Computed values

- Al1 Os4 in I4/m, on the lattice of Fe4Al: AM05 DOS near E_F (about ±0.2 eV) 0.661 states/eV per atom
- Al1 Cu5 Ni2 in C2/m: r2SCAN DOS near E_F (about ±0.2 eV) 0.381 states/eV per atom
- C1 Pb1 Ta3 in Cmcm: HISS DOS near E_F (about ±0.2 eV) 0.400 states/eV per atom
- Ba2TaSnO6 in P4/mmm: HSE06 DOS near E_F (about ±0.2 eV) 0.076 states/eV per atom, G_H 81.74 GPa, E_VRH 200.8 GPa, C11 296.4 GPa, C12 82.51 GPa, C13 56.32 GPa
- Sr2TiIrO6 in C2/m, on the lattice of Sr2HfIrO6: r2SCAN DOS near E_F (about ±0.2 eV) 0.472 states/eV per atom, G_H 75.01 GPa, E_VRH 190.7 GPa, Poisson's ratio (Hill) 0.271, isotropic aggregate V_P 6.031 km s⁻¹, speed of sound (shear waves, polycrystal) 3.381 km s⁻¹
- Fe4 Ir1 Ni1 Si2 in P-4m2: LDA DOS near E_F (about ±0.2 eV) 0.880 states/eV per atom, spin polarization P close to the Fermi level -49.84 %, largest on-site spin moment 2.495 μ_B, MCA energy (positive for easy-axis anisotropy) 0.010 meV/atom, magnetocrystalline anisotropy energy density (positive for an easy axis) 0.142 MJ/m³, orbital magnetic moment of the most magnetic element 0.042 μ_B
- Mo3 Ta3 W2 in Imm2, +1% biaxial strain in the (010) plane, other dimensions held: PBEsol DOS near E_F (about ±0.2 eV) 0.526 states/eV per atom, total energy per atom referenced to zero strain 5.703 meV/atom, mean in-plane stress σ_∥ (positive = tensile) 5.729 GPa
- Cd3 Pb1 S3 Se1 in P4/mmm, on the lattice of Cd3HgS3Se: HSE06 DOS near E_F (about ±0.2 eV) 0.082 states/eV per atom